Calculated properties

- α-quartz SiO2, defect pair of As incorporated on the Si sublattice and a vacancy on the O sublattice, total spin moment of 0 μB in the +1 charge state and 1 μB in the 0 charge state, with a metastable structure in the 0 charge state: r2SCAN (remark: one vibration describes it poorly; from an extrapolated curve; such values missed their lab check) electron–phonon coupling strength (Huang–Rhys factor) in charge state 0, from the geometry of charge state +1 160
- wurtzite AlN (P63mc), Si on N's site, net spin 0 μB at charge +5 and 1 μB at charge +4, in a metastable form at charge +4: HSE06 (remark: the same atoms are lower as another defect; it has rearranged away from the named sites; one charge is never the lowest (negative U); an unsure charge correction; one vibration describes it poorly; such values missed their lab check) electron–phonon coupling strength (Huang–Rhys factor) in charge state +5, from the geometry of charge state +4 46, ħΩ (charge +5, +5/+4 configuration coordinate) 44 meV, electron–phonon coupling strength (Huang–Rhys factor) in charge state +4, from the geometry of charge state +5 49, ħΩ (charge +4, +5/+4 configuration coordinate) 25 meV
- α-Al2O3, Ir at an interstitial site, total spin moment of 0 μB in the -1 charge state and 1 μB in the -2 charge state: r2SCAN (remark: the same atoms are lower as another defect; one vibration describes it poorly; such values missed their lab check) electron–phonon coupling strength (Huang–Rhys factor) in charge state -1, from the geometry of charge state -2 81, ħΩ (charge -1, -1/-2 configuration coordinate) 29 meV, ħΩ (charge -2, -1/-2 configuration coordinate) 29 meV, free-to-bound emission linewidth at 0 K (hole capture in charge state -2) 0.59 eV
- wurtzite GaN (P6_3mc), Ge incorporated on the N sublattice, total spin moment of 2 μB in the +3 charge state and 3 μB in the +2 charge state: DD-r2SCAN (remark: one charge is never the lowest (negative U); the same atoms are lower as another defect; the spin is unsure; one vibration describes it poorly; such values missed their lab check) electron–phonon coupling strength (Huang–Rhys factor) in charge state +3, from the geometry of charge state +2 21, ħΩ (charge +3, +3/+2 configuration coordinate) 31 meV, electron–phonon coupling strength (Huang–Rhys factor) in charge state +2, from the geometry of charge state +3 79, ħΩ (charge +2, +3/+2 configuration coordinate) 31 meV, PL FWHM (0 K, electron capture, initial charge +3) 0.37 eV
- monoclinic HfO2 (P2_1/c), Re incorporated on the Hf sublattice, total spin moment of 2 μB in the -1 charge state and 3 μB in the -2 charge state: HSE06 (remark: a lower electronic state was found; one charge is never the lowest (negative U); the spin is unsure; one vibration describes it poorly; such values missed their lab check) electron–phonon coupling strength (Huang–Rhys factor) in charge state -1, from the geometry of charge state -2 96, ħΩ (charge -1, -1/-2 configuration coordinate) 23 meV, ħΩ (charge -2, -1/-2 configuration coordinate) 18 meV
- beta-Si3N4 (P63/m), Ge on N's site, on the N site with 3 Si neighbours at a mean 1.74 Å, net spin 1 μB at charge 0 and 0 μB at charge -1, in a metastable form at charge 0: r2SCAN (remark: one charge is never the lowest (negative U); it has rearranged away from the named sites; one vibration describes it poorly; such values missed their lab check) electron–phonon coupling strength (Huang–Rhys factor) in charge state 0, from the geometry of charge state -1 51, ħΩ (charge 0, 0/-1 configuration coordinate) 15 meV, electron–phonon coupling strength (Huang–Rhys factor) in charge state -1, from the geometry of charge state 0 67, ħΩ (charge -1, 0/-1 configuration coordinate) 18 meV, PL FWHM (0 K, electron capture, initial charge 0) 0.47 eV, free-to-bound emission linewidth at 0 K (hole capture in charge state -1) 0.39 eV
- diamond cubic Si (Fd-3m), Ta at a substitutional site, total spin moment of 0 μB in the +1 charge state and 1 μB in the 0 charge state: HSE06 (remark: one vibration describes it poorly; such values missed their lab check) electron–phonon coupling strength (Huang–Rhys factor) in charge state +1, from the geometry of charge state 0 11, ħΩ (charge +1, +1/0 configuration coordinate) 12 meV, electron–phonon coupling strength (Huang–Rhys factor) in charge state 0, from the geometry of charge state +1 43, ħΩ (charge 0, +1/0 configuration coordinate) 12 meV
- monoclinic ZrO2 (P2_1/c), Os incorporated on the Zr sublattice, total spin moment of 0 μB in the -2 charge state and 1 μB in the -3 charge state, with a metastable structure in the -2 charge state: DD-r2SCAN (remark: a lower electronic state was found; one charge is never the lowest (negative U); one vibration describes it poorly; from an extrapolated curve; such values missed their lab check) electron–phonon coupling strength (Huang–Rhys factor) in charge state -3, from the geometry of charge state -2 140
- zinc-blende GaAs (F-43m), Si on Ga's site next to a vacancy of As, net spin 0 μB at charge +2 and 1 μB at charge +1, in a metastable form at charge +2: HISS (remark: one charge is never the lowest (negative U); the pair isn't bound at some charges; one vibration describes it poorly; such values missed their lab check) electron–phonon coupling strength (Huang–Rhys factor) in charge state +2, from the geometry of charge state +1 100, ħΩ (charge +2, +2/+1 configuration coordinate) 12 meV, electron–phonon coupling strength (Huang–Rhys factor) in charge state +1, from the geometry of charge state +2 24, ħΩ (charge +1, +2/+1 configuration coordinate) 11 meV, PL FWHM (0 K, electron capture, initial charge +2) 0.09 eV
- Ga1 In1 O4 Zn1 (P2/m), defect pair of Sn incorporated on the Ga sublattice and a vacancy on the O sublattice, ordered-cation cell, O site, neighbours 1 Ga + 3 In, d_avg = 2.15 Å, M = 0 μB (q = +3), M = 1 μB (q = +2), metastable at q = +2: r2SCAN (remark: one charge is never the lowest (negative U); the pair isn't bound at some charges; one vibration describes it poorly; such values missed their lab check) electron–phonon coupling strength (Huang–Rhys factor) in charge state +3, from the geometry of charge state +2 66, ħΩ (charge +3, +3/+2 configuration coordinate) 17 meV, ħΩ (charge +2, +3/+2 configuration coordinate) 20 meV
- cubic In2O3, defect pair of a vacancy on the O sublattice and H at an interstitial site, total spin moment of 1 μB in the +2 charge state and 0 μB in the +1 charge state, with a metastable structure in the +2 charge state: DD-r2SCAN (remark: one charge is never the lowest (negative U); the pair isn't bound at some charges; one vibration describes it poorly; from an extrapolated curve; such values missed their lab check) electron–phonon coupling strength (Huang–Rhys factor) in charge state +2, from the geometry of charge state +1 25, electron–phonon coupling strength (Huang–Rhys factor) in charge state +1, from the geometry of charge state +2 32
- hexagonal La2O3 (P-3m1), vacancy on the La sublattice, total spin moment of 0 μB in the -1 charge state and 1 μB in the -2 charge state, with a metastable structure in the -2 charge state: DD-r2SCAN (remark: a lower electronic state was found; one charge is never the lowest (negative U); one vibration describes it poorly; such values missed their lab check) electron–phonon coupling strength (Huang–Rhys factor) in charge state -1, from the geometry of charge state -2 45, ħΩ (charge -1, -1/-2 configuration coordinate) 62 meV, electron–phonon coupling strength (Huang–Rhys factor) in charge state -2, from the geometry of charge state -1 140, ħΩ (charge -2, -1/-2 configuration coordinate) 24 meV
- HfZrO4 (Pc), Pt on Hf's site, net spin 1 μB at charge -1 and 0 μB at charge -2, in a metastable form at charge -2: DD-r2SCAN (remark: one vibration describes it poorly; such values missed their lab check) electron–phonon coupling strength (Huang–Rhys factor) in charge state -1, from the geometry of charge state -2 42, ħΩ (charge -1, -1/-2 configuration coordinate) 29 meV, electron–phonon coupling strength (Huang–Rhys factor) in charge state -2, from the geometry of charge state -1 44, ħΩ (charge -2, -1/-2 configuration coordinate) 30 meV, PL FWHM (0 K, electron capture, initial charge -1) 0.53 eV
- Hf1 O4 Si1 (I4_1/amd), vacancy on the Si sublattice, total spin moment of 4 μB in the +2 charge state and 3 μB in the +1 charge state, with a metastable structure in the +1 charge state: r2SCAN (remark: the same atoms are lower as another defect; one vibration describes it poorly; from an extrapolated curve; such values missed their lab check) electron–phonon coupling strength (Huang–Rhys factor) in charge state +2, from the geometry of charge state +1 41
- beta-Ga2O3 (C2/m), defect pair of a vacancy on the O sublattice and H at an interstitial site, O site with 3 Ga ligands, mean bond length 1.91 Å, net spin moment 0 μB when the charge is +3 and 1 μB when it is +2, metastable geometry at charge +3: HSE06 (remark: it has rearranged away from the named sites; one charge is never the lowest (negative U); the pair isn't bound at some charges; one vibration describes it poorly; from an extrapolated curve; such values missed their lab check) electron–phonon coupling strength (Huang–Rhys factor) in charge state +2, from the geometry of charge state +3 60